First-principles data

rhombohedral KCoSe2 in R3m, no. 160 | DFT-LDA | lowest q = 0 optical phonon frequency ν_opt (minus sign if imaginary): 108.8 cm⁻¹
monoclinic SnGeSi2O8 in C2/m, no. 12 | B1WC | calculated smallest valence-to-conduction band gap at the same k-point: 4.386 eV
trigonal Mg3ZnSn2O8 in P-3m1, no. 164 | HSE06 hybrid DFT | calculated smallest valence-to-conduction band gap at the same k-point: 3.381 eV
TiCu2Zn in Fm-3m | r2SCAN-L | volume per atom: 13.3 A^3/atom
orthorhombic Sc2Pd2ZnAu in Amm2, no. 38 | WC | density of states within about 0.2 eV of the Fermi energy: 0.467 states/eV per atom
Zr2VN in Immm | PET-MAD-S 1.6 (machine-learned potential) | lowest q = 0 optical phonon frequency ν_opt (minus sign if imaginary): 150.4 cm⁻¹
cubic VMo in Pm-3m, no. 221 | DFT (PBEsol) | ΔH_f: -0.13 eV/atom
rhombohedral RbLi2Bi in R3m, no. 160 | DFT (PBEsol) | lowest q = 0 optical phonon frequency ν_opt (minus sign if imaginary): 36.84 cm⁻¹